Calculated properties

Formula  Symmetry  Method  Result
Na3MgIn3Br8  R-3m  r2SCAN+rVV10  magnitude of the Mg quadrupole coupling constant 0.169 MHz; highest Mg NQR frequency 0.051 MHz; V_zz(In) -3.01 ×10²¹ V/m²; EFG asymmetry parameter η at the In site 0.53; magnitude of the In quadrupole coupling constant 56.2 MHz; highest In NQR frequency 9.14 MHz
Sc2TaRu5Si2  P4/mbm  r²SCAN  magnitude of the Ta quadrupole coupling constant 265 MHz; highest Ta NQR frequency 56.8 MHz; V_zz(Si) 0.17 ×10²¹ V/m²; EFG asymmetry parameter η at the Si site 0.29
V2CrSi  P42/mmc, #131  r²SCAN  magnitude of the Cr quadrupole coupling constant 5.08 MHz; highest Cr NQR frequency 2.54 MHz; V_zz(Si) -0.79 ×10²¹ V/m²; EFG asymmetry parameter η at the Si site 0.89
Zn4GaAl  Pmmm  r²SCAN  magnitude of the Al quadrupole coupling constant 1.90 MHz; highest Al NQR frequency 0.563 MHz
SrLaAsTe  R3m  r2SCAN+rVV10  magnitude of the La quadrupole coupling constant 11.4 MHz; highest La NQR frequency 2.45 MHz; V_zz(As) 1.94 ×10²¹ V/m²; EFG asymmetry parameter η at the As site 0.00; magnitude of the As quadrupole coupling constant 14.6 MHz; highest As NQR frequency 7.31 MHz
Ba3SrIn  Pmma, #51  r²SCAN  magnitude of the In quadrupole coupling constant 130 MHz; highest In NQR frequency 20.5 MHz
CaPtInSn  Cmc21  r²SCAN  magnitude of the In quadrupole coupling constant 165 MHz; highest In NQR frequency 27.4 MHz; V_zz(Sn) 10.3 ×10²¹ V/m²; EFG asymmetry parameter η at the Sn site 0.16
Rb3(B12H12)Cl  R-3m, #166  r²SCAN  magnitude of the Cl quadrupole coupling constant 1.01 MHz; highest Cl NQR frequency 0.507 MHz
Bi2AlS4Cl  C2/m  r2SCAN+rVV10  magnitude of the Al quadrupole coupling constant 6.20 MHz; highest Al NQR frequency 1.80 MHz; V_zz(Cl) -8.04 ×10²¹ V/m²; EFG asymmetry parameter η at the Cl site 0.64; magnitude of the Cl quadrupole coupling constant 15.9 MHz; highest Cl NQR frequency 8.47 MHz
NaSrFe4As4  Cmmm  r²SCAN  magnitude of the Sr quadrupole coupling constant 14.1 MHz; highest Sr NQR frequency 2.33 MHz; V_zz(Fe) 3.00 ×10²¹ V/m²; EFG asymmetry parameter η at the Fe site 0.89
PrCoGe  P4/nmm  r²SCAN  magnitude of the Ge quadrupole coupling constant 5.83 MHz; highest Ge NQR frequency 0.939 MHz
LiBa2AlS4  P21/m, #11  r2SCAN+rVV10  magnitude of the Al quadrupole coupling constant 1.61 MHz; highest Al NQR frequency 0.459 MHz
VNiPt6  P4/mmm  r²SCAN  magnitude of the Ni quadrupole coupling constant 37.6 MHz; highest Ni NQR frequency 18.8 MHz
Mg2Ni(SeO3)2Cl2  C2/m, #12  r2SCAN+U  magnitude of the Cl quadrupole coupling constant 10.9 MHz; highest Cl NQR frequency 6.13 MHz
K2ZrSe3  Cmcm  r2SCAN+rVV10  magnitude of the Zr quadrupole coupling constant 13.0 MHz; highest Zr NQR frequency 3.51 MHz
Ba2Ir3InSn4  P-4m2  r²SCAN  magnitude of the In quadrupole coupling constant 129 MHz; highest In NQR frequency 21.4 MHz
MnSbO2(PO4)  Pbcn, #60  r2SCAN+U  magnitude of the Sb quadrupole coupling constant 140 MHz; highest Sb NQR frequency 37.8 MHz; V_zz(P) -4.43 ×10²¹ V/m²; EFG asymmetry parameter η at the P site 0.10
C3H9Cl3GaSb  Pnma  r2SCAN+rVV10  magnitude of the Sb quadrupole coupling constant 126 MHz; highest Sb NQR frequency 37.6 MHz
CaPdAu2Ga4  R-3m  r²SCAN  magnitude of the Pd quadrupole coupling constant 26.7 MHz; highest Pd NQR frequency 8.02 MHz
Sr2Cu(PO4)2  C2/m, #12  r2SCAN+U  magnitude of the Cu quadrupole coupling constant 46.5 MHz; highest Cu NQR frequency 23.3 MHz; V_zz(P) -2.00 ×10²¹ V/m²; EFG asymmetry parameter η at the P site 0.96
Sc2ZrTiN4  P2/m  r²SCAN  magnitude of the Ti quadrupole coupling constant 3.61 MHz; highest Ti NQR frequency 0.742 MHz
BiScS2  P3m1, #156  r2SCAN+rVV10  magnitude of the Sc quadrupole coupling constant 2.56 MHz; highest Sc NQR frequency 0.549 MHz
CaInBi  Cmcm, #63  r2SCAN+rVV10  magnitude of the In quadrupole coupling constant 289 MHz; highest In NQR frequency 45.7 MHz; V_zz(Bi) -40.3 ×10²¹ V/m²; EFG asymmetry parameter η at the Bi site 0.07; magnitude of the Bi quadrupole coupling constant 411 MHz; highest Bi NQR frequency 68.5 MHz
LiInSnCl6  P-31c, #163  r2SCAN+rVV10  magnitude of the Cl quadrupole coupling constant 23.4 MHz; highest Cl NQR frequency 12.5 MHz
TiPd2Zn  I4/mmm, #139  r²SCAN  magnitude of the Pd quadrupole coupling constant 39.9 MHz; highest Pd NQR frequency 12.0 MHz; V_zz(Zn) -0.77 ×10²¹ V/m²; EFG asymmetry parameter η at the Zn site 0.00; magnitude of the Zn quadrupole coupling constant 2.28 MHz; highest Zn NQR frequency 0.685 MHz
HfV2  I4/mmm  r²SCAN  magnitude of the V quadrupole coupling constant 1.28 MHz; highest V NQR frequency 0.272 MHz
Sr2MnInSe5  Cmc21, #36  r2SCAN+rVV10  magnitude of the In quadrupole coupling constant 184 MHz; highest In NQR frequency 28.6 MHz
VMoC  P3m1, #156  r²SCAN  magnitude of the Mo quadrupole coupling constant 1.61 MHz; highest Mo NQR frequency 0.482 MHz; V_zz(C) -0.06 ×10²¹ V/m²; EFG asymmetry parameter η at the C site 0.00
La5GeS4  I4/m, #87  r2SCAN+rVV10  magnitude of the S quadrupole coupling constant 0.674 MHz; highest S NQR frequency 0.375 MHz
V2MoZn  P4/mmm, #123  r²SCAN  magnitude of the Mo quadrupole coupling constant 2.34 MHz; highest Mo NQR frequency 0.703 MHz; V_zz(Zn) -3.29 ×10²¹ V/m²; EFG asymmetry parameter η at the Zn site 0.00; magnitude of the Zn quadrupole coupling constant 9.71 MHz; highest Zn NQR frequency 2.91 MHz
RbInP2S7  C2, #5  r2SCAN+rVV10  magnitude of the In quadrupole coupling constant 46.8 MHz; highest In NQR frequency 7.69 MHz; V_zz(P) 3.32 ×10²¹ V/m²; EFG asymmetry parameter η at the P site 0.22
CaCu2F8  I422, #97  r²SCAN  magnitude of the Cu quadrupole coupling constant 129 MHz; highest Cu NQR frequency 64.4 MHz; V_zz(F) 20.6 ×10²¹ V/m²; EFG asymmetry parameter η at the F site 0.12